First-principles data

compound, case, functional, remark, result
GaN (gallium nitride), "Li-Be pair (Li_i–Be_Ga), charge 0", r2SCAN, such values missed their lab check, "N 1s XPS binding energy shift from the pristine host (initial-state approximation, one atom 1.6 Å away from the defect center) -0.30 eV; mean initial-state N 1s binding energy shift of 2 atoms at 1.8 Å from the defect centre, relative to the pristine crystal -0.24 eV; N 1s XPS binding energy shift from the pristine host (initial-state approximation, one atom 2.7 Å away from the defect center) -0.46 eV; mean initial-state N 1s binding energy shift of 2 atoms at 2.9 Å from the defect centre, relative to the pristine crystal 0.18 eV; N 1s XPS binding energy shift from the pristine host (initial-state approximation, one atom 3.1 Å away from the defect center) 0.12 eV"
beta-silicon nitride, "Hf-C pair (Hf_Si–C_Si), charge 0", r2SCAN, such values missed their lab check, "N 1s XPS binding energy shift from the pristine host (initial-state approximation, one atom 0.9 Å away from the defect center) 0.34 eV; N 1s XPS binding energy shift from the pristine host (initial-state approximation, one atom 1.9 Å away from the defect center) -0.92 eV; mean initial-state N 1s binding energy shift of 2 atoms at 2.4 Å from the defect centre, relative to the pristine crystal 1.46 eV; Si 2p XPS binding energy shift from the pristine host (initial-state approximation, one atom 2.6 Å away from the defect center) 0.08 eV; mean initial-state N 1s binding energy shift of 2 atoms at 2.9 Å from the defect centre, relative to the pristine crystal -0.77 eV; mean initial-state Si 2p binding energy shift of 2 atoms at 3.0 Å from the defect centre, relative to the pristine crystal 0.60 eV"
sinoite (disilicon dinitride oxide), "Ge-on-Si substitution (Ge_Si), charge -2", r2SCAN, "such values missed their lab check; metastable, as the same atoms form a lower defect", "N 1s XPS binding energy shift from the pristine host (initial-state approximation, one atom 3.0 Å away from the defect center) -1.11 eV; mean initial-state Si 2p binding energy shift of 2 atoms at 3.1 Å from the defect centre, relative to the pristine crystal -1.51 eV; Si 2p XPS binding energy shift from the pristine host (initial-state approximation, one atom 3.4 Å away from the defect center) -2.31 eV; initial-state N 1s core-level binding-energy shift relative to the perfect crystal (single atom 3.5 Å from the defect center, lower value of the 2 inequivalent sites at that distance) -1.52 eV; initial-state N 1s core-level binding energy shift relative to the pristine crystal for an atom 3.5 Å from the defect center (higher value of 2 inequivalent site types at that distance) -0.87 eV; Si 2p XPS binding energy shift from the pristine host (initial-state approximation, one atom 3.7 Å away from the defect center) -2.40 eV"
zinc-blende boron nitride, "vanadium-on-B substitution, charge +2", r2SCAN, such values missed their lab check, "mean initial-state N 1s binding energy shift of 4 atoms at 1.7 Å from the defect centre, relative to the pristine crystal 2.12 eV"